Computed values

Si(100)-(2×1) passivated with one H per dimer atom (two per dimer) at an adsorbed HCl coverage of 5.1 per nm² (1.18 nm^2 surface supercell) was studied in HSE06//r2SCAN+rVV10 (remark: a rebuilt layer, which a real surface needn't reach; r2SCAN+rVV10 missed its lab check on level shifts), where its energy of the slab's highest occupied electronic state, with the vacuum level at zero equals -6.12 eV and its conduction band minimum of the slab relative to vacuum equals -4.01 eV.